formula  space group  case  theory  substitutional energy [eV]
Al1 N2 Sc3  P6_3/mmc  B on the N site (B_N), 1/16 substitution  GGA-PBEsol  4.9
Cd7 Mg1 Te8  R3m  Sb on the Te site (Sb_Te) (site 2 of 8), 1/24 substitution  SevenNet-0 (machine-learned potential)  0.8